1. (010)-oriented Au1 In4 Ir1 Sr2 surface in Amm2, orthorhombic, 11.2 Å thick film: DFT-LDA workfunction 3.31 eV